MoCu (#123) was studied in GGA-PBEsol, where its volume equals 13.3 Å³/atom.